Simulation summary

[r2SCAN+rVV10] amorphous CaMgSi2O6, one Ar atom, at one cell's bottleneck, in a ring of 1 Ca, 2 Mg, 3 Si and 6 O atoms, centred 1.53 Å from the nearest atom of the undisturbed glass, closest contact Ar to O 2.50 Å, at the transition state (remark: a learned potential made the glass; bonds of the glass change): highest harmonic frequency of the guest (host atoms fixed) = 310 cm-1, 2nd highest harmonic vibrational wavenumber of the guest in the rigid glass = 180 cm-1
[r2SCAN+rVV10] amorphous In2O3 network, one H2 molecule, at one cell's lowest site, centred 2.06 Å from the nearest atom of the undisturbed glass, closest contact H to O 1.80 Å, at rest (remark: a learned potential made the glass; for the intact gas, which may also react with the glass): highest harmonic frequency of the guest (host atoms fixed) = 3720 cm-1, 2nd highest harmonic vibrational wavenumber of the guest in the rigid glass = 820 cm-1, 3rd highest harmonic frequency of the guest (host atoms fixed) = 700 cm-1, rigid-host harmonic frequency ω of guest mode 4 (in descending order of frequency) = 590 cm-1, rigid-host harmonic frequency ω of guest mode 5 (in descending order of frequency) = 410 cm-1, rigid-host harmonic frequency ω of guest mode 6 (in descending order of frequency) = 200 cm-1
[r2SCAN+rVV10] amorphous GeSe network, one Ar atom, at one cell's lowest site, centred 2.75 Å from the nearest atom of the undisturbed glass, closest contact Ar to Ge 3.24 Å, at rest (remark: a learned potential made the glass): highest harmonic frequency of the guest (host atoms fixed) = 150 cm-1, 2nd highest harmonic vibrational wavenumber of the guest in the rigid glass = 100 cm-1, 3rd highest harmonic frequency of the guest (host atoms fixed) = 90 cm-1
[r2SCAN+rVV10] amorphous Sc2O3 network, one He atom, at one cell's lowest site, centred 2.06 Å from the nearest atom of the undisturbed glass, closest contact He to Sc 2.29 Å, at rest (remark: a learned potential made the glass): highest harmonic frequency of the guest (host atoms fixed) = 490 cm-1, 2nd highest harmonic vibrational wavenumber of the guest in the rigid glass = 310 cm-1, 3rd highest harmonic frequency of the guest (host atoms fixed) = 200 cm-1